the reaction Ni(Cp)* + H* → Ni* + CpH* on Ni(111) by rev-vdW-DF2 (remark: this method puts whole depositions too far uphill) => ΔE_r (each adsorbed species calculated separately) 0.79 eV